According to r2SCAN, La2Ni3AuGe4 [P-4m2] has a zz component of the La electric-field-gradient tensor in its principal axis system of 2.73 ×10²¹ V/m², a La-site field-gradient asymmetry parameter of 0.27, a La quadrupolar coupling magnitude of 13.6 MHz and a highest zero-field quadrupole resonance frequency of the La nuclei of 2.89 MHz.